When the neutral W vacancy (VW) (site 3 of 3) in orthorhombic S8 Ta1 W3 in #25 (24-atom supercell) is calculated with r2SCAN+D3(BJ), the near-Fermi-level density of states (DOS, window half-width ≈ 0.4 eV) is 0.491 states/eV per atom.